DFT results

hydroxylated hexagonal La2O3(0001), with 10.0 OH per nm², etch step *La + *OH + HF(g) → *La-F + H2O(g) (HF turning OH into H2O), simulation cell of 1.20 nm² / r2SCAN+rVV10 (remark: the saddle covers only a later part of the step; the surface has many forms, and lower ones may exist; the surface is metastable, as it has a lower form) / La-F distance at the transition state (a bond that the reaction forms) 2.94 Å / O-H distance at the transition state (a bond that the reaction forms) 0.99 Å / fluorine–hydrogen separation in the transition state for the bond that breaks 1.58 angstrom / O-La bond length at the saddle point, shorter of two broken bonds 2.66 angstrom / O···La distance in the TS, longer of the two bonds that break 3.90 angstrom